First-principles data

Compound, System, Theory, Remark, ⁶⁷Zn C_Q [MHz], Electric field gradient asymmetry parameter
amorphous InGaZnO4, "Zn atom (neighbours O at 1.91, 1.96 and 2.02 Å; H at 1.76 Å; nearest metal Ga at 2.93 Å; 1.76 Å from the defect) at an O vacancy holding one H (charge +1; as H on metal; the missing O was bonded to 2 In, 1 Ga and 1 Zn; nearest metals In at 2.0 Å, Zn at 2.1 Å, Ga at 2.2 Å, In at 2.8 Å and Zn at 3.2 Å)", LAK on r²SCAN geometries, such values missed their lab check; a learned potential made the glass, -21.4, 0.76